Calculated properties

When Pt randomly substituted for Ni in NiAl (space group Pm-3m) (c = 6.1/100 per lattice site, or 12% relative to Ni sites only) is calculated with GGA-PBEsol, the typical distance from Pt to the nearest Pt is 3.68 Å, the typical distance from Pt to the nearest Ni is 2.85 Å, the typical distance from Pt to the nearest Al is 2.54 Å, the typical distance from Ni to the nearest Ni is 2.85 Å, the typical distance from Ni to the nearest Al is 2.46 Å and the typical distance from Al to the nearest Al is 2.81 Å.
When the reaction O-H* + Ti(OiPr)4 → O-Ti(OiPr)3* + iPrOH (first ligand exchange) on hydroxylated monoclinic HfO2 (-111) with terminal OH, bridging OH and H2O densities of 2.3, 2.3 and 2.3 nm⁻² respectively (1.31 nm² surface cell) is calculated with RPBE//r2SCAN+rVV10 (remark: r2SCAN+rVV10 missed its lab check on barriers; a higher saddle may lie on the way), the activation barrier (from the adsorbed state) is 0.26 eV, the transition-state energy (relative to the separated reactants) is 1.73 eV and the reverse barrier (from the adsorbed products) is 0.29 eV.
We ran LDA on an anatase TiO2 supercell of 16 formula units with 1 Lu and 1 Ta substituting for Ti (most favorable arrangement found, no external stress) (remark: the same calculation in r2SCAN+rVV10 missed its lab check; the rutile cell can't hold a distortion that may lower it; these methods wrongly put other TiO2 phases below rutile) and found that its energy relative to the rutile phase is -25.2 meV per formula unit.
We ran HSE06 on r2SCAN geometries on an O atom (bonded to 2 Ga and 1 Zn; 3.44 Å from the defect) at interstitial H (charge -1; as a hydroxyl; nearest metals Ga at 2.4 Å, Zn at 2.5 Å, Zn at 2.6 Å, Zn at 2.6 Å and Ga at 2.7 Å) in amorphous Ga-Zn oxide (Ga:Zn = 2:1) (remark: such values missed their lab check; a learned potential made the glass; metals trap two of the electrons; includes a lasting rearrangement of the glass) and found that its quadrupole coupling C_Q of ¹⁷O is 5.43 MHz.
We ran r2SCAN+rVV10 on a gain peak (mostly the B-O stretch of O bonded to B and Si) in the infrared difference spectrum (after less before, reacting groups only, field normal to the surface, 20 cm-1 line width) of the step O-SiMe3* + BCl3 → O-BCl2* + SiMe3Cl (earlier: SiMe3(NMe2) binds at O-H and loses NMe2 as HNMe2) on Q³ α-cristobalite SiO2(101) surface (4.9 SiOH nm⁻²) (cell area 1.6 nm²) (remark: not checked against measurements; the product may have lower forms) and found that its infrared intensity gained (per cell, as that of one line of the same height) is 390 km/mol.
When Mn on Al's site in AlSb (space group F-43m) (charge -1, 5 unpaired electrons, no free-carrier scattering) is calculated with PBEsol (partly with r2SCAN force constants) + T-matrix and Boltzmann transport (remark: the same calculation in r2SCAN missed its lab check on dopants that give free carriers; the defect's scattering is probably a little low; leaves out scattering by the defect's spin or reorientation), the threshold defect concentration (lowering the lattice thermal conductivity at 300 K by 10%) is 1e+19 cm⁻³ and the threshold defect concentration (lowering the lattice thermal conductivity at 300 K by 50%) is 1.7e+20 cm⁻³.
When Ca on Si's site in 4H-SiC (space group P63mc) (4H polytype, charge +1, spin 3/2, on the quasi-cubic site of Si, about Cs symmetry, nucleus: C with 4 Si at 1.86 to 1.90 Å, 5.54 Å from the atom with the most spin, mean of 2 alike) is calculated with r2SCAN on HSE06 geometries (remark: a state with opposed spins is lower; the ground state is unsure), the net spin on the atom (in its Voronoi cell) is 0.063 electrons.
We ran r2SCAN+rVV10 on the band of the bend of OH bonded to Hf and two Zr (the lower in wavenumber of 2 such; one mode per cell) at the reacting site after the step O-H* + HfCl4 → O-HfCl3* + HCl on hydroxylated m-ZrO2(001) with 7.5 bridging OH/nm² (cell area 1.1 nm²) (remark: the product may have lower forms; less sure, as it couples to atoms that were held) and found that its share of the named motion in the band is 67 %.
We ran PBEsol ΔSCF on r2SCAN+rVV10 geometries on a Ru atom (in a molecule with no bond to the surface; bonded to 10 C) of intact adsorbed (2,4-dimethylpentadienyl)(ethylcyclopentadienyl)ruthenium on amorphous Al2O3 with 7.2 OH per nm² (coverage 0.90 per nm²) (remark: not checked against measurements; one small patch, and a learned potential made the glass; the surface is metastable, as it has a lower form; less sure for a transition metal in a compound) and found that its core-level Ru 3d5/2 binding-energy shift (relative to Ru bonded to 10 C in gaseous Ru(EtCp)(dmpd)) is -0.27 eV.
We ran RPBE on r2SCAN geometries on a substitutional Mn impurity at the Nb site (Mn_{Nb}) in NbN (space group P-6m2) (remark: not checked against measurements) and found that its solution energy (against bulk Mn and bulk Nb) is 2.07 eV.
When the ligand transfer F* + SiHCl(CH3)2 → Cl* + SiHF(CH3)2, which hands Cl to a top Ca atom (originally bonded to 7 F) on (111) surface of CaF2 (1.52 nm² surface cell) is calculated with r2SCAN+rVV10 (remark: this method missed its lab check on barriers; a barrierless path may exist; a lower path may exist), the activation barrier (from the adsorbed state) is 0.56 eV, the transition-state energy (relative to the separated reactants) is 0.14 eV, the reverse barrier (from the adsorbed products) is 1.18 eV and the overall barrier (largest rise from any state to a later one, desorption included) is 0.56 eV.
We ran r²SCAN on cleavage through a sheet of S on Ir sites in the (111) plane of Ir (space group Fm-3m) (3.91 S per nm² or 1 per 4 primitive cells of the plane, neutral cell, cut between atomic planes 2.22 Å apart, with S on the relaxed surface after cleaving) and found that its work function (of the face with S) is 5.32 eV.
We ran r2SCAN+rVV10 on Re4 cluster on defective freestanding 1L-MoS2, with 1 of every 16 top-face S atoms missing (unreacted with the surface) (remark: this method missed its lab check; rests on an intact structure that is metastable against reacting with the surface; the flat form isn't level) and found that its energy of the heaped or upright form less the flat-lying form is -1.53 eV.
When Pd2Si (space group P-62m) (Fe2P-type structure, in tension along [0001], other stresses relaxed) is calculated with r²SCAN (remark: past the first instability in r2SCAN), the strain energy (at 12.5% tensile strain) is 51.5 meV/atom, the strain energy (at 15% tensile strain) is 75.0 meV/atom, the strain energy (at 17.5% tensile strain) is 102.7 meV/atom, the strain energy (at 20% tensile strain) is 134.4 meV/atom, the strain energy (at 22.5% tensile strain) is 169.3 meV/atom and the strain energy (at 25% tensile strain) is 207.1 meV/atom.
We ran PBEsol ΔSCF on r2SCAN+rVV10 geometries on a surface Cu atom (bonded to 9 Cu, and to Zr of the adsorbate; 0.1 Å above the adsorbate-free surface's top heavy atom) beside intact adsorbed Zr(NMe2)4 on bare Cu(111) (coverage 0.67 per nm²) (remark: its lab check passed, but had no case like this) and found that its core-level Cu 2p3/2 binding energy (from the Fermi level, calibrated to one measured line) is 932.62 eV and its core-level Cu 2p3/2 binding-energy shift (relative to the substrate's own line) is -0.20 eV.
We ran PBEsol ΔSCF on r2SCAN geometries on a Hf atom (bonded to 5 O at 1.99 to 2.22 Å, 1 H at 2.31 Å and 1 Pt at 3.00 Å; bonded to the added H; 3.0 Å into the monoclinic HfO2(010) from the electrode's outer plane) at H on O's site (1.7 Å into the monoclinic HfO2(010) from the electrode's outer plane) in a stack of m-HfO2(010) between Pt(111) electrodes (remark: atoms' shifts narrowly missed their lab check; one small model of the interface; the shift's zero is unsure by a few tenths of an eV; the frozen core made Hf's shifts 21% too large in test molecules) and found that its core-level Hf 4f binding-energy shift (relative to the mean line 3 to 5.5 Å from the metal in the monoclinic HfO2(010) without the defect) is -0.07 eV, its initial-state part of the Hf 4f shift (relative to the mean line 3 to 5.5 Å from the metal in the monoclinic HfO2(010) without the defect) is 0.38 eV and its final-state (screening) part of the Hf 4f shift (relative to the mean line 3 to 5.5 Å from the metal in the monoclinic HfO2(010) without the defect) is -0.45 eV.
We ran r2SCAN+rVV10 on the reaction Zn-O + H2 → Zn-H + H-O of one molecule with one Zn-O bond in amorphous-phase InGaZnO4 (at one typical 2.05 Å bond of the attacked ZnO5 unit, leaving-group O attached to 2 In and 2 Zn, its other bonds at 94°, 101° and 118° to this one) (remark: barely checked against measurements; a learned potential made the glass; probably about 0.2 eV too low, to judge by coupled cluster on molecules; the search is unsure in glasses with a metal; reducing the cations instead may be far more favourable) and found that its transition-state energy (relative to the free gas and the empty glass) is 1.62 eV and its activation barrier (from the molecule's lowest state beside the bond) is 0.42 eV.
When the aqueous cleavage of the Sn-O bond of Sn(OH)3-OZn(OH)(H2O)2 (a cluster model of an oxide of In, Ga, Zn or Sn, such as IGZO or ITO) by HF2⁻ (3 further explicit waters, etchant at 1 mol/L, a path on which the metal first binds the new group) is calculated with ωB97M-V/SMD//B3LYP-D4 (remark: this method missed its lab check; includes the metal's uptake of water; the metal may hold too few waters; forms with a further bridge, which can be much lower, were left out), the electronic energy of the reactant complex relative to the separated reactants is -181.7 kJ/mol.
When the aqueous cleavage of the Si-O bond of SiF3-OSiH3 (a cluster model of SiO2) by acid hydrolysis with H3O⁺ (no further explicit waters, etchant at 1 mol/L, associative path) is calculated with LC-ωPBE-D3(BJ)/SMD//B3LYP-D4 (remark: this method missed its lab check; the change with temperature is unreliable; with so few waters the barrier may be far off), the log10 of the Eyring rate per bond in s⁻¹ (80 °C, 1 mol/L of etchant) is -4.9 and the log10 of the Eyring rate per bond in s⁻¹ (160 °C, 1 mol/L of etchant) is -2.8.
When the reaction SiH2CH3* → SiHCH3* + H* on Si-terminated HfSi(210) (axes b < c < a) is calculated with optB88-vdW//rev-vdW-DF2 (remark: not checked against measurements), the reaction energy (each species adsorbed separately) is 0.13 eV.
When randomly placed Mo atoms on Sc sites in Al3Sc (space group Pm-3m) (5.8 per 100 lattice sites, or 23% of the Sc sites) is calculated with GGA-PBEsol, the root-mean-square displacement of the atoms from their lattice sites is 0.09 Å and the largest principal strain against the perfect crystal at equal volume (in any cell, uncertain by up to 2 points) is 0.6 %.
When a C–N defect pair (C_{B}–N_{B}) in hexagonal BN (expt. lattice, Q = -1) is calculated with r²SCAN (remark: such values missed their lab check, which had only other elements), the initial-state B 1s binding-energy shift from the perfect crystal (one atom 3.7 Å from the defect's centre) is -1.33 eV and the initial-state B 1s binding-energy shift from the perfect crystal (one atom 3.9 Å from the defect's centre) is -0.56 eV.
When gaseous Zn(NMe2) (name: (dimethylamido)zinc) is calculated with ωB97M-V//ωB97X-D3(BJ) (remark: the ion is at best metastable), the change in the cation's energy on relaxing from the neutral's geometry is -0.23 eV.
We ran GGA-PBEsol on a single Sb adatom on bare InP(110) (remark: not checked against measurements) and found that its adsorption energy from the free atom (negative if bound) is -2.249 eV.